HSE06 run on PdAgGa2 (space group P4/mmm) (remark: doubtful) finished: average Fermi velocity = 11.51 10⁵ m/s
r²SCAN run on AgInSeTe (space group R3m), -2.4% biaxial strain in the (0001) plane (remark: doubtful) finished: average Fermi velocity = 3.175 10⁵ m/s